{"formula": "Ca1 Cu1 Fe2 O5", "sg": "P2_1/m, #11", "xc": "DFT (r2SCAN)", "net spin moment [μB/atom]": 0.00}